Calculated properties

Mg3Si2 in P4/mbm, As substituting for Si, 1 in 16 by hybrid DFT (HSE06) (remark: doubtful) → substitution energy -0.76 eV
MgAl2O4 in Cmcm, Au substituting for Al, 1 in 12 by DFT (r2SCAN) → substitution energy 10.59 eV
Ge3La3Sc2 in P6_3/mcm, hexagonal, Lu substitutional on Sc (Lu(Sc)), sublattice concentration 1/8 by DFT (r2SCAN) → substitution energy -0.05 eV
C54 titanium disilicide, Ag substitutional on Si (Ag(Si)), sublattice concentration 1/24 by PET-OMat-S (machine-learned potential) → substitution energy 1.91 eV
ordered Mg0.125Cd0.75Zn0.125Se in P-42m, tetragonal, Sb substitutional on Se (Sb(Se)) (next to 3 Cd and 1 Mg), sublattice concentration 1/16 by DFT-PBEsol (remark: doubtful) → substitution energy 2.37 eV
B4Nb3 in C2/m, monoclinic, Cl substitutional on B (Cl(B)) (9-fold site), sublattice concentration 1/20 by hybrid DFT (HSE06) → substitution energy 5.83 eV
ZnMn3O7 in R-3, Ag substituting for Zn, 1 in 4 by hybrid DFT (HSE06) (remark: not the ground state; doubtful: it includes the strain energy of another functional's geometry) → substitution energy 4.28 eV
L10 IrV, Zn substitutional on vanadium (Zn(V)), sublattice concentration 1/16 by DFT-PBEsol → substitution energy 0.68 eV
Mo2Ta2W3 in C2/m, monoclinic, Ti substitutional on Ta (Ti(Ta)), sublattice concentration 1/8 by r2SCAN+rVV10+SOC → substitution energy 0.22 eV
Ag5Au4InSn2 in P3m1, trigonal, Zn substitutional on Sn (Zn(Sn)) (site 1 of 2), sublattice concentration 1/8 by PET-OMAD-S (machine-learned potential) → substitution energy -0.56 eV
Hf2PdSi2 in Immm, Al substituting for Si, 1 in 16 by r2SCAN+SOC → substitution energy 0.88 eV
Ag2ZnF5 in Cc, Hg substituting for Zn, 1 in 4 by DFT (LDA) (remark: doubtful: it includes the strain energy of another functional's geometry) → substitution energy 2.81 eV
AuCu2Zn in Pmmm, orthorhombic, Co substitutional on Cu (Co(Cu)), sublattice concentration 1/16 by DFT-PBEsol → substitution energy 0.61 eV
La2Au3AgAl4 in C222, Pb substituting for Al (site 2 of 3), 1 in 12 by PET-OMat-S (machine-learned potential) → substitution energy 1.09 eV
CsCl-type ruthenium aluminide, Co substitutional on Ru (Co(Ru)), sublattice concentration 1/16 by PET-OMat-S (machine-learned potential) → substitution energy 0.07 eV
NiAs-type AuSn, As substitutional on Au (As(Au)), sublattice concentration 1/16 by hybrid DFT (HSE06) → substitution energy 0.99 eV
Ge6Ni7Zr4 in Im-3m, cubic, Sb substitutional on Ge (Sb(Ge)), sublattice concentration 1/12 by DFT (LDA) (remark: doubtful: it includes the strain energy of another functional's geometry) → substitution energy 0.63 eV
GePdTi in P-62m, hexagonal, Fe substitutional on Pd (Fe(Pd)), sublattice concentration 1/9 by DFT-PBEsol → substitution energy 0.47 eV
Ag2SnZn2 in P4/mbm, tetragonal, Au substitutional on Zn (Au(Zn)), sublattice concentration 1/12 by PET-OMat-S (machine-learned potential) → substitution energy -0.45 eV
IrPt2Zr in P4/mmm, tetragonal, Nb substitutional on Zr (Nb(Zr)), sublattice concentration 1/8 by DFT-PBEsol → substitution energy 1.21 eV
Hf2NbPd9 in P4/mmm, tetragonal, Ti substitutional on Hf (Ti(Hf)), sublattice concentration 1/4 by PET-OMat-S (machine-learned potential) → substitution energy 0.82 eV
Bi2Sb4Te9 in P3m1, trigonal, Pb substitutional on Sb (Pb(Sb)) (site 2 of 4), sublattice concentration 1/12 by rVV10 → substitution energy -0.18 eV
C2PTa4Zn in P-6m2, hexagonal, Ge substitutional on C (Ge(C)), sublattice concentration 1/8 by DFT-PBEsol → substitution energy 4.06 eV
zinc aluminate spinel in Fd-3m, cubic, P substitutional on O (P(O)), sublattice concentration 1/16 by MACE-MPA-0 (machine-learned potential) → substitution energy 7.66 eV